First-principles data

alpha-cristobalite SiO2 (101) surface carrying 4.9 × 10¹⁴ single silanols/cm², band of the skeletal bend at N bonded to two C and Hf (mixed with the skeletal bend at Hf bonded to N and four O; one mode per cell) at the reacting site before the step O-Hf(NEtMe)(OH)2* + H2O → O-Hf(OH)3* + HNEtMe (earlier: Hf(NEtMe)4 binds at O-H and loses NEtMe as HNEtMe, then H2O replaces the grafted group's NEtMe with OH, releasing HNEtMe (twice)), 1.6 nm² cell; PBEsol (remark: such values missed their lab check in r2SCAN+rVV10); harmonic frequency: 408 cm⁻¹